## cubic SrF2, at 6 GPa
PBE+D4 results
static dielectric constant: 6
lab value: SrF2 (Fm-3m) at ambient pressure: static permittivity = 6.2